Formula; System; Theory; Remark; Result
In1 P1; carbon-cadmium pair (C(P)–Cd(In)), charge -1, C3v symmetry, local vibrational mode: the highest of 2, 2-fold degenerate; r²SCAN; may depend on the cell's size and k-points; share of the mode's kinetic energy (on the defect's C) 0.95
Ga1 N1; iron-beryllium pair (Fe(Ga)–Be(i)), charge +1, Cs symmetry, local vibrational mode: the 5th highest of 7, in a phonon gap; r²SCAN; -; "share of the mode's kinetic energy (on a Ga 2.61 Å from the defect's Be) 0.02; angle of the motion from the c axis (for the defect's Be) 5 degrees"